{"formula": "PbSiGe2", "sg": "No. 156", "xc": "PBE", "density of states at the Fermi level [states/eV per atom]": 0.226, "mean Fermi velocity [10⁵ m/s]": 4.152}
{"formula": "rock-salt titanium(IV) carbide", "sg": "No. 225", "case": "(111)-plane biaxial strain: +3%, cell clamped out of plane", "xc": "PBEsol", "density of states at the Fermi level [states/eV per atom]": 0.163, "energy relative to the unstrained cell [meV/atom]": 33.02, "mean in-plane stress, positive in tension [GPa]": 16.92}
{"formula": "FeIr3Sn4", "sg": "No. 146", "case": "under biaxial strain of +0.8% in the (0001) plane", "xc": "RPBE", "remark": "not the ground state", "density of states at the Fermi level [states/eV per atom]": 0.626, "spin polarisation near the Fermi level [%]": -58.90, "largest spin moment on one atom [μB]": 1.892}
{"formula": "Si4Ge3C", "sg": "No. 215", "case": "-1.5% uniaxial deformation along [111]", "xc": "AM05", "density of states at the Fermi level [states/eV per atom]": 0.050, "energy relative to the unstrained cell [meV/atom]": 2.459, "uniaxial stress, positive in tension [GPa]": -2.888}
{"formula": "Pd2HgAg", "sg": "No. 12", "case": "(010)-plane biaxial strain: +2%, cell clamped out of plane", "xc": "r2SCAN", "density of states at the Fermi level [states/eV per atom]": 0.459, "energy relative to the unstrained cell [meV/atom]": 11.83, "mean in-plane stress, positive in tension [GPa]": 5.404}
{"formula": "MoReS2Se2", "sg": "No. 187", "case": "pressurized to 6 GPa", "xc": "PBE+D3(BJ)", "remark": "doubtful: the cells may be in different spin or electronic states, so their differences needn't come from the stated change", "density of states at the Fermi level [states/eV per atom]": 0.737}
{"formula": "RuNiGe2", "sg": "No. 4", "case": "pressurized to 12 GPa", "xc": "PBE", "density of states at the Fermi level [states/eV per atom]": 0.148}
{"formula": "SiSn", "sg": "Fm-3m", "xc": "RPBE", "density of states at the Fermi level [states/eV per atom]": 0.547, "mean Fermi velocity [10⁵ m/s]": 12.58}
{"formula": "SnPbGe2", "sg": "P-4m2", "case": "-3% uniaxial strain along [001]", "xc": "LDA", "remark": "doubtful: the k-mesh, or the interpolation on it, may be too coarse", "density of states at the Fermi level [states/eV per atom]": 0.128}
{"formula": "SnCuO2", "sg": "No. 8", "xc": "rVV10", "density of states at the Fermi level [states/eV per atom]": 0.268}
{"formula": "SrZrFe4", "sg": "No. 216", "case": "pressurized to 16 GPa", "xc": "r2SCAN", "density of states at the Fermi level [states/eV per atom]": 1.003, "spin polarisation near the Fermi level [%]": -62.31, "largest spin moment on one atom [μB]": 2.316}
{"formula": "Nb2SeC", "sg": "Imm2", "case": "on the lattice of Nb2SC", "xc": "PBE", "density of states at the Fermi level [states/eV per atom]": 0.196, "mean Fermi velocity [10⁵ m/s]": 4.067}
{"formula": "gold", "measured": "shear modulus = 27 GPa (approximate value), Young's modulus = 78 GPa (isotropic), C11 = 186 GPa (fcc), C12 = 157 GPa (fcc)", "xc": "PBEsol", "density of states at the Fermi level [states/eV per atom]": 0.284, "mean Fermi velocity [10⁵ m/s]": 13.35, "shear modulus (Hill average) [GPa]": 25.46, "Young's modulus (Hill average) [GPa]": 72.80, "elastic constant C11 [GPa]": 192.0, "elastic constant C12 [GPa]": 163.7}
{"formula": "HfCl3", "sg": "P-31m", "xc": "rSCAN", "density of states at the Fermi level [states/eV per atom]": 0.747}
{"formula": "TiSnS2Se2", "case": "isolated sheet", "xc": "PBE", "density of states at the Fermi level [states/eV per atom]": 0.189}
{"formula": "CoNiSi4", "sg": "No. 166", "xc": "optB88-vdW", "density of states at the Fermi level [states/eV per atom]": 0.199}